Simulation summary

When FeTiO₃ [Cmcm] is calculated with DFT-PBE, the net magnetic moment is 0.8 μB/atom.
We ran SevenNet-l3i5 (machine-learned potential) on Sn₄Ge₃Si₅ [Cm] (+3% isotropic strain within the (100) plane) and found that its volume is 28 Å³/atom.